At the rev-vdW-DF2//r2SCAN+rVV10 level, the reaction GeCl4(g) → GeCl3* + Cl* (dissociative adsorption) at two top atoms that face each other across a trough (bare Si and bare Si) on otherwise H-covered Si(110) (1.25 nm² cell) (remark: not checked against measurements) shows an adsorption energy before reaction (negative if bound) of -0.37 eV and a reaction energy (from the separated reactants to the product) of -2.99 eV.
According to rev-vdW-DF2//r2SCAN+rVV10, the reaction N-H* + YCp3 → N-Y(C5H5)2* + CpH (first ligand exchange) on β-Si3N4(0001) with 6.0 NH2 and 6.0 NH per nm² (1.50 nm² cell) (remark: not checked against measurements) has an adsorption energy before reaction (negative if bound) of -0.91 eV, a reaction energy (from the separated reactants to the separated products) of 0.65 eV, a reaction energy (from the separated reactants to the separated products, at the best site found) of 0.38 eV, a reaction energy (from the separated reactants to the adsorbed products, before desorption) of 0.05 eV and a desorption energy of the gaseous product of 0.60 eV.
At the RPBE//r2SCAN+rVV10 level, the etch step F2(g) → 2 F (together on a further Si), with the surface's Ge-Si and Si-F parted, and Ge-F formed (the first reaction of F2 near the Ge-Si back bond of (*Si)GeF3; once the site has reacted with 2 F2) on Si₀.₅Ge₀.₅(100)-(2×1), with one F on each dimer atom (near the site: one Si atom starts bonded to Si at 2.35, Si at 2.37, Si at 2.37, Ge at 2.38 Å, 1.22 nm² cell) (remark: not checked against measurements; one random arrangement of the alloy) shows an adsorption energy before reaction (negative if bound) of 0.16 eV and a reaction energy (from the separated reactants to the product) of -5.84 eV.
According to r2SCAN+rVV10, the reaction O-Y(MeCp)2* + H2O → O-Y(MeCp)(OH)* + MeCpH (co-reactant's ligand exchange; following O-H* + Y(MeCp)3 → O-Y(MeCp)2* + MeCpH; the grafted Y is bonded to one O and one OH of the surface) on α-cristobalite SiO2(101) with 4.9 single silanols per nm² (1.63 nm² cell) (remark: not checked against measurements; includes a rearrangement of the surface) has an adsorption energy before reaction (negative if bound) of -1.02 eV.
According to rev-vdW-DF2//r2SCAN+rVV10, the reaction WCl5 → WCl4* + Cl* (dissociative adsorption) on Ta(110) clean surface (slab model with a 1.23 nm² lateral cell) (remark: not checked against measurements) has an adsorption energy before reaction (negative if bound) of -6.91 eV and a reaction energy (from the separated reactants to the product, at the best site found) of -7.65 eV.
According to HSE06-D3(BJ)//r2SCAN+rVV10 with a CCSD(T) cluster correction, the reaction NH3(g) + H* → NH2* + H2(g) (exchange with a surface group; the two bonds swap partners) at a surface Si atom on H-capped 4H-SiC(112̄0) (simulation box cross-sectional area: 1.07 nm2) (remark: not checked against measurements) has an adsorption energy before reaction (negative if bound) of -0.17 eV, a reaction energy (from the separated reactants to the separated products) of -0.40 eV, a reaction energy (from the separated reactants to the adsorbed products, before desorption) of -0.45 eV and a desorption energy of the gaseous product of 0.05 eV.
According to HSE06-D3(BJ)//r2SCAN+rVV10 with a ωB97M-V cluster correction, the etch step (*Ge)GeBr3 + HBr(g) → *GeH + GeBr4(g) (HBr breaking the last Ge-Ge back bond; once the site has reacted with 2 HBr) on Br-Ge(100) surface (2×1, 1 Br on each dimer atom) (simulation box with 1.28 nm² in-plane area) (remark: not checked against measurements; includes the strain of a crowded layer) has an adsorption energy before reaction (negative if bound) of -0.20 eV.
At the RPBE//r2SCAN+rVV10 level, the reaction O-H* + Zr(NMe2)4 → O-Zr(NMe2)3* + HNMe2 (first ligand exchange) on hydroxylated bixbyite In2O3(111), with 3.4 bridging OH per nm² (1.78 nm² cell) (remark: not checked against measurements) shows an adsorption energy before reaction (negative if bound) of 0.40 eV, a reaction energy (from the separated reactants to the separated products) of 0.33 eV, a reaction energy (from the separated reactants to the adsorbed products, before desorption) of 0.46 eV and a desorption energy of the gaseous product of -0.13 eV.
At the r2SCAN+rVV10 level, the reaction HfCl4 → HfCl3* + Cl* (dissociative adsorption) on uncovered monoclinic WO₃(001) (slab model with a 1.08 nm² lateral cell) (remark: not checked against measurements) shows an adsorption energy before reaction (negative if bound) of -1.56 eV and a reaction energy (from the separated reactants to the product) of -1.23 eV.
At the HSE06-D3(BJ)//r2SCAN+rVV10 level, the etch step CF3I(g) → CF3 (on 1 In) + I (on 1 P) (CF3I breaking its C-I bond) on clean (110) surface of InP (periodic surface cell, 1.47 nm² in area) (remark: not checked against measurements) shows an adsorption energy before reaction (negative if bound) of -0.75 eV and a reaction energy (from the separated reactants to the product) of -0.79 eV.
At the ωB97M-V//r2SCAN+rVV10 level, the ligand transfer F* + Al(C2H5)3 → C2H5* + AlF(C2H5)2, which hands C2H5 to a top In atom (originally bonded to 6 F) on InF3(01-12) (1.17 nm² cell) (remark: not checked against measurements) shows an adsorption energy before reaction (negative if bound) of -2.25 eV, a reaction energy (from the separated reactants to the separated products) of -0.57 eV, a reaction energy (from the separated reactants to the adsorbed products, before desorption) of -2.21 eV, a desorption energy of the gaseous product of 1.63 eV and a reaction energy (from the separated reactants to the separated products, in the surface's lowest form found) of -0.71 eV.
According to rev-vdW-DF2//r2SCAN+rVV10, the reaction O-H* + MgCp2 → O-Mg(C5H5)* + CpH (first ligand exchange) on hydroxylated α-Al2O3(0001), with 5.1 terminal OH and 5.1 bridging OH per nm² (1.37 nm² cell) (remark: not checked against measurements; a ligand has slipped in that state; includes a rearrangement of the surface; other bonds change too) has an adsorption energy before reaction (negative if bound) of -1.37 eV.